Simulation summary

PBEsol run on GeZnO2 in P4/nmm finished: density of electronic states g(E) within roughly 0.2 eV on either side of the Fermi level = 0.149 states/eV per atom
PBEsol run on ZnCu in Pmma finished: density of electronic states g(E) within roughly 0.2 eV on either side of the Fermi level = 0.259 states/eV per atom, average Fermi velocity = 11.63 10⁵ m/s